Computed values

formula & case & theory & remark & quadrupole coupling C_Q of ¹⁷O [MHz] \\
\hline
amorphous InGaZnO$_4$ quenched at 3 K/ps & O atom (bonded to 1 In, 2 Ga and 1 Zn at 1.88 to 2.45 Å), defect-free, melt-quenched sample 1 & LAK on r2SCAN geometries & such values missed their lab check; a learned potential made the glass & -4.93 \\